Calculated properties

compound & space group & system & theory & remark & result \\
\hline
iPrOH adsorbed on fluorinated anatase TiO2(101), with 5.2 terminal F and 5.2 bridging F per nm² & - & molecular adsorption, coverage 0.86 nm⁻² & r²SCAN+rVV10 & not checked against measurements & E$_{ad}$ (negative values indicate attraction to the surface) -0.73 eV \\
HfC & No. 225 & Mg$_{i}$ migration & r²SCAN & - & Q$_{B}$(Mg, TS) from Bader charge analysis 1.53 e; Mg magnetic moment at the saddle point 0 μ_B; saddle-point relaxation volume 20.3 Å³; minimum Mg-C distance at the transition state 1.91 Å; minimum Mg-Hf distance at the transition state 2.19 Å \\
gas-phase dissociation VEt3(OH) → VEt3 + OH & - & - & PBE0-D3(BJ)//ωB97X-D3(BJ) & not checked against measurements & bond dissociation energy (BDE) at 0 K 4.24 eV \\
polar orthorhombic (Pca21) HfO$_{2}$ with Sr on 3.12% of the cation sites and Ta on 6.25% of the cation sites & - & zero stress, single Hf$_{29}$Ta$_{2}$SrO$_{64}$ SQS, single domain, axis 1 ∥ long axis, axis 3 ∥ P (fluorite reference) & r²SCAN & not checked against measurements & second-order elastic constant C11 363 GPa; second-order elastic constant C22 402 GPa; second-order elastic constant C33 391 GPa; second-order elastic constant C23 131 GPa; second-order elastic constant C13 106 GPa; second-order elastic constant C12 141 GPa \\